Calculated properties

CdZnMo<sub>2</sub>O<sub>8</sub> (No. 3) was studied in PBEsol, where its mean bond length at the Mo site for 4-fold coordination equals 1.836 Å.
Within PBEsol, W<sub>3</sub>Ta<sub>2</sub>MoB<sub>2</sub>P<sub>2</sub> (No. 6) is found to have a mean bond length at the Mo site for 4-fold coordination of 2.322 Å and a mean bond length at the Ta site for 4-fold coordination of 2.413 Å.